r2SCAN+rVV10 predicts that a C atom (bonded to 3 H and Hf) of intact adsorbed Hf(MeCp)2Me(OMe) on amorphous Al2O3 with 7.2 OH per nm² (coverage 0.45 per nm²) (remark: one small patch, and a learned potential made the glass; the surface is metastable, as it has a lower form; a bond of the surface opens) has a shortest bond length C-H of 1.09 Å, a longest bond length C-H of 1.10 Å, a bond length C-Hf of 2.30 Å and a height above the adsorbate-free surface's top heavy atom of 3.4 Å.
r2SCAN+rVV10 gives a C atom (bonded to 3 H and C; 2.4 Å above the adsorbate-free surface's top heavy atom; one of 2 alike) of intact adsorbed AlEt3 on clean AlN(10-10) surface (1.08 nm⁻² coverage) (remark: partly dissociated, with a bond stretched by over 18%; at best metastable, as a reacted form is lower) a shortest bond length C-H of 1.09 Å, a longest bond length C-H of 1.11 Å and a bond length C-C of 1.54 Å.
r2SCAN+rVV10 predicts that a C atom (in C3H7O; bonded to 3 H and C; one of 2 alike) of reacted iPrOH (split into C3H7O (on Zn) and H (on O)) on hydroxylated (0001) slab of wurtzite ZnO (bridging OH: 5.6 nm⁻²) (0.92 nm⁻² coverage) (remark: the slab has an unscreened polarization field; other products may be lower) has a shortest bond length C-H of 1.09 Å, a longest bond length C-H of 1.10 Å, a bond length C-C of 1.53 Å and a height above the adsorbate-free surface's top heavy atom of 1.8 Å.
r2SCAN+rVV10 gives a C atom (bonded to 2 H, C and Zn; C-C 1.53 Å, C-Zn 1.96 Å) of intact adsorbed ZnEt2 on fluorinated monoclinic HfO2(-111) surface (18.3 F/nm²) (0.76 nm⁻² coverage) (remark: the surface is metastable, as it has a lower form; a bond of the surface opens) a shortest bond length C-H of 1.09 Å, a longest bond length C-H of 1.11 Å and a height above the adsorbate-free surface's top heavy atom of 0.8 Å.
r2SCAN+rVV10 gives a C atom (bonded to 2 H, N and C; C-N 1.47 Å, C-C 1.52 Å; one of 5 alike) of intact adsorbed Hf(NEt2)4 on Mo(110) (clean surface) (0.65 nm⁻² coverage) a shortest bond length C-H of 1.10 Å, a longest bond length C-H of 1.13 Å and a height above the adsorbate-free surface's top heavy atom of 2.7 Å.
r2SCAN+rVV10 gives a C atom (in C4H10N; bonded to 2 H, N and C; one of 2 alike) of the adsorbed product of the step Ta(NtBu)(NEt2)3 → Ta(NtBu)(NEt2)2* + NEt2* on clean TiN(100) surface (0.86 nm⁻² coverage) (remark: the product may have lower forms) a shortest bond length C-H of 1.09 Å, a longest bond length C-H of 1.10 Å, a bond length C-N of 1.45 Å, a bond length C-C of 1.53 Å and a height above the adsorbate-free surface's top heavy atom of 2.9 Å.
r2SCAN+rVV10 gives a C atom (in C3H5O2; bonded to 2 H and 2 C) of reacted EtCOOH (split into C3H5O2 (on Zr) and H (on O)) on bare m-ZrO2(-111) surface (0.75 nm⁻² coverage) (remark: other products may be lower) a shortest bond length C-H of 1.09 Å, a longest bond length C-H of 1.10 Å, a shortest bond length C-C of 1.50 Å, a longest bond length C-C of 1.52 Å and a height above the adsorbate-free surface's top heavy atom of 2.6 Å.
r2SCAN+rVV10 gives a C atom (in C6H18N3Zr; bonded to 3 H and N; one of 6 alike) of the adsorbed product of the step Ge-H* + Zr(NMe2)4 → Ge-Zr(NMe2)3* + HNMe2 on Ge(100)-(2×1):H with H–Ge–Ge–H dimers (0.78 nm⁻² coverage) (remark: the product may have lower forms) a shortest bond length C-H of 1.09 Å, a longest bond length C-H of 1.10 Å, a bond length C-N of 1.44 Å and a height above the adsorbate-free surface's top heavy atom of 4.7 Å.
r2SCAN+rVV10 gives a C atom (bonded to 2 H and C, and to Si of the surface) of intact adsorbed GaEt3 on bare β-Si3N4(0001) (coverage 0.67 per nm²) (remark: the surface is metastable, as it has a lower form; partly dissociated, with a bond stretched by over 18%; at best metastable, as a reacted form is lower) a shortest bond length C-H of 1.10 Å, a longest bond length C-H of 1.11 Å, a bond length C-C of 1.53 Å, a bond length C-Si (to the surface) of 1.89 Å and a height above the adsorbate-free surface's top heavy atom of 1.4 Å.
r2SCAN+rVV10 gives a C atom (in C6H18N3Ti; bonded to 3 H and N; 2.9 Å above the adsorbate-free surface's top heavy atom) of reacted TiCp(NMe2)3 (split into C6H18N3Ti (on Si and Ti) and C5H5 (on Ti)) on clean (001)-oriented C54 TiSi2 surface (0.64 nm⁻² coverage) (remark: the thin slab distorts; the surface is metastable, as it has a lower form; other products may be lower) a shortest bond length C-H of 1.09 Å, a longest bond length C-H of 1.12 Å and a bond length C-N of 1.45 Å.
r2SCAN+rVV10 predicts that a C atom (in CH2O; bonded to 2 H and O, and to Si of the surface) of reacted HCHO (inserted into a surface Si-Si bond) on Si(100)-(2×1), with one Cl on each dimer atom (coverage 0.85 per nm²) (remark: other products may be lower) has a shortest bond length C-H of 1.09 Å, a longest bond length C-H of 1.10 Å, a bond length C-O of 1.43 Å, a bond length C-Si (to the surface) of 1.88 Å and a height above the adsorbate-free surface's top heavy atom of -0.5 Å.
r2SCAN+rVV10 gives a C atom (in C5H13AlO; bonded to 3 H and Al; one of 2 alike) of reacted AlMe2(OiPr) (turned into C5H14AlO2 (with OH from the slab, on Si)) on Si0.5Ge0.5(100) with Si–OH and Ge–H on every dimer, alternating sides along the dimer row (0.82 nm⁻² coverage) (remark: one random arrangement of the alloy; other products may be lower) a shortest bond length C-H of 1.09 Å, a longest bond length C-H of 1.10 Å, a bond length C-Al of 1.96 Å and a height above the adsorbate-free surface's top heavy atom of 3.1 Å.
r2SCAN+rVV10 gives a C atom (in C4H10AlO; bonded to 3 H and Al) of reacted AlMe2(OiPr) (split into C4H10AlO (on Ga and O) and CH3 (on Ga)) on clean (010) surface of β-Ga2O3 (0.73 nm⁻² coverage) (remark: the surface is metastable, as it has a lower form; other products may be lower) a shortest bond length C-H of 1.09 Å, a longest bond length C-H of 1.10 Å, a bond length C-Al of 1.95 Å and a height above the adsorbate-free surface's top heavy atom of 2.8 Å.